DFT results

According to DD-RSH-CAM, Au substituting for Ga (Au_Ga) in ordered Ga0.125Al0.875N (Cm) (alloy with ordered site occupancies) has a distance from the Au atom to its nearest neighbour, N (charge -1) of 2.16 Å, a displacement of the Au atom from the lattice site (charge -1) of 0.12 Å, a distance from the Au atom to its nearest neighbour, N (charge -2) of 2.21 Å and a displacement of the Au atom from the lattice site (charge -2) of 0.19 Å.